Simulation summary

Crystal & Symmetry & System & Method & Remark & Result & lab value \\
\hline
In2O3 & C2/m & - & GGA-PBEsol & - & a-axis length 13.62 Å; b lattice parameter 3.312 Å; cell parameter along the c axis 8.317 Å; calculated density 7.527 g cm⁻³; mean NN distance 2.136 Å; conventional unit cell angle β 101.6 ° & In2O3 (bixbyite, Ia-3): density 7.12 g/cm³ (theoretical density from X-ray cell) \\
hexagonal Na3Sb & P63/mmc & (0001) surface, 14.2 Å film & GGA-PBE & - & computed E$_{gap}$ 0.60 eV & bulk Na3Sb (α, P63/mmc): band gap 1.1 eV \\
4H-zinc sulfide & P6$_{3}$mc, No. 186 & (11$\bar{2}$0) facet, thickness t = 3.8 Å & RPBE & - & ionization potential 6.24 eV & ZnS (phase not stated): ionisation energy 7.5 eV \\
hexagonal sodium bismuthide & P6$_{3}$/mmc, No. 194 & (0001) facet, thickness t = 14.4 Å & HSE & - & CBM depth below vacuum 2.64 eV & - \\
cubic aluminum antimonide & - & (110) facet, thickness t = 8.7 Å & HSEsol & - & ionization potential 5.35 eV & ionisation energy 5.22 eV (single crystal, (110) face, 2e+17 carriers per cm³, 300 K, p-type, photoemission threshold) \\
Zr$_{2}$AlN & P6$_{3}$/mmc, No. 194 & neutral interstitial H atom, 32 atoms per supercell, pure elements as reference & revPBE & doubtful: it includes the strain energy of another functional's geometry & energy of formation -0.10 eV & - \\
HfTiO$_{4}$ (hafnium titanate) & Cm, No. 8 & - & GGA-PBEsol & - & a-axis length 12.72 Å; b lattice parameter 3.857 Å; cell parameter along the c axis 6.725 Å; conventional unit cell angle β 107.1 ° & - \\
InAlSbAs & P3m1, No. 156 & (11$\bar{2}$0) facet, thickness t = 10.9 Å & r2SCAN+D3(BJ)-ATM & - & ionization potential 5.20 eV & - \\
SnGeO4 & P21/c & (010) surface, 7.0 Å film & rigid-ion Morse (force field) & - & surface energy γ 2.08 J m-2 & - \\
Ta3Mo2WN6 & P3 & - & PET-OMat-S (machine-learned potential) & - & bulk modulus 328 GPa & - \\
C49 titanium disilicide & Cmcm, No. 63 & (001) facet, thickness t = 3.6 Å & PET-OMAD-S (machine-learned potential) & - & surface energy γ 1.88 J m-2 & - \\
Cd$_{8}$S$_{7}$Se & Cmmm, No. 65 & - & GGA-PBEsol & - & computed energy of the lowest unoccupied state relative to the highest occupied state 0.000 eV & - \\